First-principles data

r2SCAN+SOC gives rutile osmium dioxide (+1.8% [110]/[001] shear strain) a DOS near E_F (about ±0.2 eV) of 0.390 states/eV per atom, a total energy per atom referenced to zero strain of 1.201 meV per atom and a σ_shear of 2.000 GPa. optB86b-vdW predicts that CaSrSb2O4Cl2 (Amm2) has a V/N of 17.9 Å³ per atom. r2SCAN meta-GGA predicts that Ga5InSb6 (R3) (-2% isotropic strain within the (0001) plane) (remark: without LO-TO splitting) has a highest phonon wavenumber at q = 0 (without LO–TO splitting) of 232 cm⁻¹. DFT-LDA predicts that SnGeMoSiO6 (R3) has a net spin moment of 0.20 Bohr magnetons per atom. r2SCAN meta-GGA gives SnMnNa2Br6 (R3) a largest local spin magnetic moment μ_spin of 4.601 μ_B. r2SCAN meta-GGA predicts that CdBa2O3 (C2/c) has a heat of formation of -2.27 eV atom⁻¹. r2SCAN+SOC predicts that AlRuMo6 (Pm-3) (remark: doubtful: the average over energy may be far from the value at the Fermi level itself, and can even change the other way) has a DOS near E_F (about ±0.2 eV) of 1.172 states/eV per atom. N12 predicts that NiVCaAs2 (I-4m2) (fixed SrVNiAs2 cell) has a net spin moment of 0.18 Bohr magnetons per atom. evGW@r2SCAN gives GeO (germanium monoxide) (Pmn21) a computed energy band gap of 2.07 eV. GW (G0W0@HSE06) predicts that LiBGeO4 (I-4) (fixed LiBSiO4 cell) has a computed energy band gap of 8.74 eV. rSCAN predicts that Ga2AgSc (P4/mmm) has a heat of formation of -0.42 eV atom⁻¹. rVV10 gives Ga2Se3S2 (Cm) a heat of formation of -0.38 eV atom⁻¹.